NiAl (nickel monoaluminide) in Pm-3m, off-center F_Ni paired with off-center O_Ni, CsCl-type structure, 108-site supercell, pair separation 2.39 Å (ideal site separation 4.05 Å), 2 shared host neighbours, F coordinated by 2 Al, O by 4 Al and 1 Ni
functional: r²SCAN
shortest O-Al distance: 1.92 Å
displacement of O off the lattice site: 1.22 Å

interstitial O at the Σ5 (310)[001] symmetric tilt grain boundary in θ-CuAl2, areal solute density 2.2 atoms/nm²
functional: r²SCAN
remark: may include another fault beside the boundary
shortest O-Al distance: 1.89 Å
expansion normal to the boundary, relative to the clean one: 0.09 Å